First-principles data

Crystal; Symmetry; Case; Theory; Remark; Result
Al3In2P4As; R3m; -; r2SCAN; -; directionally averaged hole effective mass (harmonic mean) 0.289 m_e
HfSnO4; I41/a; lattice parameters set to SnGeO4 values; revTPSS; -; directionally averaged hole effective mass (harmonic mean) 1.565 m_e
BaCaSn2O6; P4/mmm; -; SCAN; doubtful; directionally averaged hole effective mass (harmonic mean) 1.043 m_e
WSnO5; Pm; biaxial ε∥ = +0.75%, (010) plane; PBE; doubtful; directionally averaged hole effective mass (harmonic mean) 2.137 m_e
emplectite (BiCuS2); -; +1.5% strain applied along the [100] axis; PBE; -; "directionally averaged hole effective mass (harmonic mean) 3.836 m_e; strain energy 0.896 meV atom⁻¹; uniaxial tensile stress (negative in compression) 0.924 GPa"
AlScZnO4; Imma; -; LDA; -; directionally averaged hole effective mass (harmonic mean) 1.003 m_e
V2BiYO8; I-4; -; RPBE; -; directionally averaged hole effective mass (harmonic mean) 1.550 m_e
Li3Ag2F5; Immm; -; PBEsol; -; directionally averaged hole effective mass (harmonic mean) 2.148 m_e